Within r2SCAN, the (101) surface of BeHgGe2P4 (I-4) (remark: may be polar) is found to have a surface formation energy of 0.9 J/m2.

The (011) surface of alpha'-Sr2SiO4 (Pnma) was studied in r2SCAN, where its surface formation energy equals 0.9 J/m2.

Eu$_4$In$_2$N(101) surface (I4$_1$/amd) was studied in r2SCAN, where its surface formation energy equals 0.7 J/m2.

Within r²SCAN+rVV10, Pd$_{20}$Te$_7$(0001) surface (R-3) is found to have a surface formation energy of 1.1 J/m2.

CsLiUF$_8$(112) surface (I-4) was studied in r2SCAN, where its surface formation energy equals 0.1 J/m2.

Within PBEsol, YbAu$_3$(100) surface (Pmmn) is found to have a surface formation energy of 0.9 J/m2.

ScNiZn(130) surface (Cmcm) (spin-unpolarized) was studied in r2SCAN, where its surface formation energy equals 1.5 J/m2.

The (100) surface of Ti3PdO (I4/mcm) was studied in r2SCAN, where its surface formation energy equals 2.0 J/m2.

Within r2SCAN, the (11-1) face of Au$_9$Si$_2$O$_8$(NO$_3$) (P1) is found to have a surface formation energy of 0.2 J/m2.

Within r2SCAN, TlY$_{17}$Ir$_6$O$_{36}$(001) surface (P1) (remark: may be polar) is found to have a surface formation energy of 1.2 J/m2.

Within r²SCAN+rVV10, BiInSe$_3$(01-18) surface (R3m) is found to have a surface formation energy of 0.4 J/m2.

Pb$_5$Bi$_4$(20-1) surface (C2/m) was studied in r²SCAN+rVV10, where its surface formation energy equals 0.5 J/m2.

Ca$_3$Pd$_4$Si$_4$(017) surface (Immm) was studied in r2SCAN, where its surface formation energy equals 1.1 J/m2.

Co$_3$Ru$_4$(11-23) surface (R-3m) was studied in r2SCAN (remark: perhaps lowered by a distortion), where its surface formation energy equals 2.5 J/m2.

Within r2SCAN, Zr$_{10}$In$_3$Sb$_3$(001) surface (Fmm2) is found to have a surface formation energy of 1.6 J/m2.

Within r2SCAN, OsSi$_{15}$C$_{16}$(20-1) surface (Cm) (remark: may be polar) is found to have a surface formation energy of 2.9 J/m2.

The (110) surface of CuBe2GaSe4 (I-42m) was studied in r²SCAN+rVV10, where its surface formation energy equals 0.6 J/m2.

Within r2SCAN, Zn$_5$Al$_7$(021) surface (Pmm2) is found to have a surface formation energy of 0.9 J/m2.

KInTe$_2$(211) surface (I4/mcm) was studied in r²SCAN+rVV10, where its surface formation energy equals 0.4 J/m2.

Within r2SCAN, CrPd$_6$Te$_2$(001) surface (I4mm) is found to have a surface formation energy of 0.4 J/m2.

YB$_{12}$(311) surface (Fm-3m) was studied in r2SCAN, where its surface formation energy equals 3.0 J/m2.

Cu$_4$HfTe$_4$(101) surface (I-42m) was studied in r²SCAN+rVV10 (remark: may be polar), where its surface formation energy equals 0.7 J/m2.

The (110) surface of RuIn32As7P24 (P1) was studied in r²SCAN+rVV10, where its surface formation energy equals 0.8 J/m2.

Mg$_4$Mn$_5$Te$_3$O$_{18}$(1-12) surface (P-1) was studied in r2SCAN, where its surface formation energy equals 1.1 J/m2.

Ti$_4$VGa$_3$(314) surface (I4/mmm) was studied in r2SCAN, where its surface formation energy equals 2.2 J/m2.

Within r2SCAN, a (001)-oriented surface of Ir4CuB3 (Pmmm, No. 47) is found to have a surface formation energy of 1.9 J/m2.

SrBeSbH(01-11) surface (P3m1) was studied in r²SCAN+rVV10 (remark: may be polar), where its surface formation energy equals 0.8 J/m2.

Ag$_{18}$FeN$_6$Se$_5$O$_{18}$(0001) surface (P3) was studied in r2SCAN (remark: may be polar), where its surface formation energy equals 0.7 J/m2.

Na$_2$CuO$_2$(101) surface (Immm) was studied in r2SCAN, where its surface formation energy equals 0.7 J/m2.

Within r²SCAN+rVV10, Fe$_9$Co$_7$(211) surface (Pm-3m) is found to have a surface formation energy of 3.3 J/m2.

ordered KBr$_{0.5}$Cl$_{0.5}$(21-34) surface (R-3m) was studied in r²SCAN+rVV10, where its surface formation energy equals 0.3 J/m2.

Within r2SCAN, TaNbV$_2$Ni$_2$(011) surface (Amm2) (spin-unpolarized) is found to have a surface formation energy of 2.8 J/m2.